Calculated properties

crystal  symmetry  system  functional  result  observed
orthorhombic BeAlThN₃  Cmcm  -  DFT-PBE  density 8.09 g/cm³; energy above competing phases 156 meV/atom; cohesive energy 6.09 eV/atom  -
Zr2FeH5  I4cm  -  DFT (r2SCAN)  density 5.97 g/cm³; energy above competing phases 78 meV/atom; cohesive energy 3.86 eV/atom; states at Fermi level 0.24 per eV per atom  -
tetragonal RbClF₂  I4/mcm  -  r²SCAN+rVV10  density 3.33 g/cm³; energy above competing phases 7 meV/atom; cohesive energy 2.82 eV/atom  -
cubic SrEuAuAs  F4̄3m  -  DFT-PBE  density 7.87 g/cm³; energy above competing phases 60 meV/atom; cohesive energy 3.37 eV/atom; states at Fermi level 0.12 per eV per atom  -
tetragonal K₄Tl₂SCl₄  P4/mnc  -  r²SCAN+rVV10  density 3.85 g/cm³; energy above competing phases 119 meV/atom; cohesive energy 3.18 eV/atom  -
triclinic AgSO₄  P1̄  -  r²SCAN+D4  density 3.89 g/cm³; energy above competing phases 115 meV/atom  -
monoclinic Cs₃BO₃  C2/m  spin polarisation off  DFT-PBE  density 4.27 g/cm³; cohesive energy 4.37 eV/atom  -
K2NiF4-type Ba₂RuO₄  -  -  DFT (r2SCAN)  density 6.82 g/cm³; energy above competing phases -18 meV/atom; cohesive energy 5.40 eV/atom; states at Fermi level 0.28 per eV per atom  -
triclinic Cs₂Ba₄I₉  P1̄  -  r²SCAN+rVV10  density 4.61 g/cm³; energy above competing phases 28 meV/atom; cohesive energy 3.48 eV/atom  -
orthorhombic RbLiBr₂  Cmcm  -  DFT (r2SCAN)  density 3.31 g/cm³; energy above competing phases -5 meV/atom; cohesive energy 3.12 eV/atom  -
triclinic Ba₂P₂PoS₅  P1̄  -  r²SCAN+rVV10  density 4.24 g/cm³; cohesive energy 4.20 eV/atom  -
tetragonal GdFeSi  P4/nmm  -  r²SCAN+rVV10  density 7.32 g/cm³; energy above competing phases 47 meV/atom; cohesive energy 5.21 eV/atom; states at Fermi level 0.47 per eV per atom  -
monoclinic Rb₃NiCl₅  C2/m  -  r²SCAN+U  density 2.96 g/cm³; energy above competing phases 60 meV/atom  -
MnNi2Cu  I4/mmm  -  DFT-PBE  density 8.44 g/cm³; energy above competing phases 50 meV/atom; cohesive energy 4.28 eV/atom; states at Fermi level 1.19 per eV per atom  -
cubic Ba₂GdPaO₆  Fm3̄m  -  DFT (r2SCAN)  density 7.24 g/cm³; cohesive energy 6.71 eV/atom  -
BiOF  P4/mmm  -  DFT-PBE  density 8.29 g/cm³; energy above competing phases 46 meV/atom; cohesive energy 4.02 eV/atom  BiOF (zavaritskite, P4/nmm): density = 9 g/cm³ (measured specific gravity)
rhombohedral BiGeTe₃  R3̄  -  r²SCAN+D4  density 6.41 g/cm³; energy above competing phases -41 meV/atom  -
orthorhombic Li₅Zn₂P₃  Imm2  -  LAK  density 2.88 g/cm³; energy above competing phases 25 meV/atom  -
Ni3S2  P3221  -  DFT (r2SCAN)  density 6.13 g/cm³; energy above competing phases 133 meV/atom; cohesive energy 4.27 eV/atom; states at Fermi level 0.54 per eV per atom  Ni3S2 (R32): cohesive energy = 4.3 eV per atom; Ni3S2 (rhombohedral, R32): density = 5.867 g/cm³ (300 K)
tetragonal RbLuF₄  P4/mmm  -  DFT-PBE  density 5.71 g/cm³; energy above competing phases 56 meV/atom; cohesive energy 5.17 eV/atom  -
monoclinic V₇O₃  C2/m  -  DFT (r2SCAN)  density 6.08 g/cm³; energy above competing phases 102 meV/atom; cohesive energy 5.41 eV/atom; states at Fermi level 0.47 per eV per atom  -
monoclinic AgTaCl₇  P2₁/m  -  r²SCAN+rVV10  density 3.58 g/cm³; energy above competing phases 28 meV/atom; cohesive energy 3.56 eV/atom  -
rhombohedral SrEu(CO₃)₂  R3m  -  r²SCAN+rVV10  density 4.82 g/cm³; energy above competing phases 31 meV/atom; cohesive energy 6.13 eV/atom  -
cubic LiScRhBi  F4̄3m  -  DFT (r2SCAN)  density 8.64 g/cm³; energy above competing phases 48 meV/atom; cohesive energy 4.04 eV/atom  -